We ran revPBE+D3(BJ) on AuCu I (biaxially strained by -1% in the (001) plane) and found that its calculated energy gap is 0.0 eV.